DFT results

| compound | space group | functional | mass per unit volume [g/cm3] | formation energy with respect to competing phases [meV atom⁻¹] |
|---|---|---|---|---|
| KCrSn₂O₆ | P2/m | r2SCAN+U | 4.67 | 39 |